Simulation summary

Compound & System & Method & Result \\
\hline
first transition state in the aqueous cleavage of the Si-O bond of Si(OH)3-OSn(OH)3 (a cluster model of a silicate of Sn) by HF & 3 further explicit waters, etchant at 1 mol/L, associative path; at this point: Si-F forms & ωB97M-V/SMD//B3LYP-D4 & bond order (Wiberg) of the Si–O linkage to the departing fragment 0.77; IAO atomic charge on the departing O atom -1.04 e; Si-F Wiberg bond order (forming bond) 0.27 \\
second intermediate in the aqueous cleavage of the Si-O bond of Si(OH)3-OSO2OH (a cluster model of SiO2 in sulfuric acid) by H3PO4 with H3O⁺ & 3 further explicit waters, etchant at 1 mol/L, its parts already together, associative path; at this point: adduct & ωB97M-V/SMD//B3LYP-D4 & bond order (Wiberg) of the Si–O linkage to the departing fragment 0.39; IAO partial charge of the central Si 1.89 e; IAO atomic charge on the departing O atom -0.94 e \\